Calculated properties

a-SiO2 with a surface OH coverage of 4.1 per nm², reaction O-H* + MoO2Cl2 → O-MoO2Cl* + HCl at a full inhibitor layer of butylphosphonic acid (bound by BuPO3H2 + OH* → PC4H10O3* + H2O; 3.4 per nm²), cell footprint 1.45 nm², gas pressure set to 10 Pa by transition-state theory on HSE06-D3(BJ)//r²SCAN+rVV10 (remark: not checked against measurements; an unconfirmed saddle; one patch of a glass that a learned potential made; the slab has a lower form; with estimated vibrations) -> log10 of the first-order rate constant for reaction of the adsorbed species, in s⁻¹, at 400 °C -2.8